First-principles data

compound & symmetry & method & remark & electron band mass [m_0] \\
\hline
MgCu$_2$InGaS$_5$ & Cm & DFT (PBEsol) & doubtful: the gap is so narrow that the bands may be inverted & 0.11 \\